Simulation summary

crystal	symmetry	functional	result
InSrBaAsO6	F-43m	DFT-PBEsol	VRH shear modulus G 87.31 GPa; aggregate Young's modulus Y (VRH) 220.2 GPa; C11 276.8 GPa; C12 91.67 GPa; C44 83.98 GPa
Sn2Ge2RuP4	P1	PET-MAD-S 1.6 (machine-learned potential)	VRH shear modulus G 59.16 GPa; aggregate Young's modulus Y (VRH) 147.2 GPa; highest Γ-point phonon frequency of the simulation cell 378.5 cm-1; alloy formation enthalpy from the P1 parent compounds Ge4RuP4 and Sn4RuP4 37.72 meV per atom; Voigt-Reuss-Hill Poisson ratio ν_VRH 0.244; aggregate compressional wave velocity VP 5.603 km s⁻¹
RuPdZn2	Fm-3m	MACE-MPA-0 (machine-learned potential)	VRH shear modulus G 63.35 GPa; aggregate Young's modulus Y (VRH) 165.8 GPa; C11 194.4 GPa; C12 119.2 GPa; C44 89.85 GPa; Voigt-Reuss-Hill Poisson ratio ν_VRH 0.308
SnIn2S	I-42d	PET-OMAD-S (machine-learned potential)	VRH shear modulus G 14.22 GPa; aggregate Young's modulus Y (VRH) 38.38 GPa; C11 52.80 GPa; C12 37.94 GPa; C13 36.26 GPa; C33 55.58 GPa